{"compound": "indium phosphide", "space_group": "F4̄3m", "system": "P recoil, individual trajectory, 144-atom cell, T = 0 K, struck atom bound to 4 In atoms and given 9.09 eV of kinetic energy, directed about 3° from [111] and 68° from the direction of a bonding partner, In atom 4.4 Å forward along the recoil axis at a lateral offset of 2.2 Å", "method": "r²SCAN molecular dynamics", "PKA displacement magnitude Δr(t = 4.31 fs) [Å]": 0.32, "PKA displacement magnitude Δr(t = 5.84 fs) [Å]": 0.43, "PKA displacement magnitude Δr(t = 8.96 fs) [Å]": 0.66, "PKA displacement magnitude Δr(t = 12.2 fs) [Å]": 0.88, "PKA displacement magnitude Δr(t = 17.26 fs) [Å]": 1.21, "PKA displacement magnitude Δr(t = 26.29 fs) [Å]": 1.77}
{"compound": "IGZO", "system": "O recoil, layered Ga/Zn-ordered structure (b < a < c), PKA bonded to 2 Ga and 2 Zn, 182-atom supercell at 0 K, recoil along [0.54 1 0.46], 52° from aiming at a bonded neighbour, passing 1.1 Å from the In atom 4.6 Å ahead, one trajectory after a 14.3 eV recoil", "method": "r²SCAN molecular dynamics", "remark": "may be off, as a trajectory didn't conserve energy well", "PKA displacement magnitude Δr(t = 28.82 fs) [Å]": 2.73, "PKA displacement magnitude Δr(t = 42.84 fs) [Å]": 3.26, "PKA displacement magnitude Δr(t = 62.3 fs) [Å]": 3.44, "PKA displacement magnitude Δr(t = 95.16 fs) [Å]": 4.10, "PKA displacement magnitude Δr(t = 140.16 fs) [Å]": 3.97, "PKA displacement magnitude Δr(t = 207.66 fs) [Å]": 3.98}
{"compound": "alumina", "system": "Al recoil, corundum structure, PKA coordinated by 6 O, 190-atom supercell, T = 0 K, recoil direction about 3° from [0001̄] and 61° from the direction to a bonded neighbor, impact parameter 0.2 Å with the Al atom 3.8 Å ahead, single trajectory at a PKA energy of 15.7 eV", "method": "r²SCAN molecular dynamics", "PKA displacement magnitude Δr(t = 3.19 fs) [Å]": 0.33, "PKA displacement magnitude Δr(t = 5.31 fs) [Å]": 0.55, "PKA displacement magnitude Δr(t = 7.48 fs) [Å]": 0.76, "PKA displacement magnitude Δr(t = 10.9 fs) [Å]": 1.07, "PKA displacement magnitude Δr(t = 15.78 fs) [Å]": 1.50, "PKA displacement magnitude Δr(t = 23.73 fs) [Å]": 2.09}
{"compound": "boron nitride", "space_group": "F4̄3m", "system": "N recoil, individual trajectory, 184-atom cell, T = 0 K, struck atom bound to 4 B atoms and given 32.6 eV of kinetic energy, directed about 3° from [111] and 68° from the direction of a bonding partner, B atom 4.7 Å forward along the recoil axis at a lateral offset of 0.2 Å", "method": "r²SCAN molecular dynamics", "PKA displacement magnitude Δr(t = 2.66 fs) [Å]": 0.55, "PKA displacement magnitude Δr(t = 3.74 fs) [Å]": 0.76, "PKA displacement magnitude Δr(t = 5.44 fs) [Å]": 1.06, "PKA displacement magnitude Δr(t = 8.01 fs) [Å]": 1.42, "PKA displacement magnitude Δr(t = 12.44 fs) [Å]": 1.78, "PKA displacement magnitude Δr(t = 18.43 fs) [Å]": 2.07}